DFT results

Within PBEsol on HSE06 geometries, a tantalum-for-titanium substitution (Ta$_{Ti}$) in rutile (TiO$_2$) (charge 0, spin 1/2, about C2v symmetry, nucleus: O with 3 Ti at 1.86 to 2.03 Å, 2.03 Å from the atom with the most spin, mean of 2 alike, the lower in isotropic coupling's size of 2 such) (remark: the defect's images may have set the spin's place) is found to have a ¹⁷O isotropic hyperfine coupling constant of 3.94 MHz, a uniaxial hyperfine constant b of the oxygen-17 nucleus (A∥ = a + 2b) of -1.73 MHz and a net spin within the atom's Voronoi cell of 0.010 electrons. Within transition-state theory on RPBE with r2SCAN+rVV10's prefactor, a lone Al adatom on 3% biaxially compressed Au(111) (remark: not checked against measurements; the prefactor is assumed, and may be tenfold off; only a scale, as the barrier is under 3 kT) is found to have a rate constant k$_{ex}$(250 °C) per path for exchange with a surface atom of 2.2e+11 s⁻¹ and a rate constant k$_{ex}$(400 °C) per path for exchange with a surface atom of 4.1e+11 s⁻¹.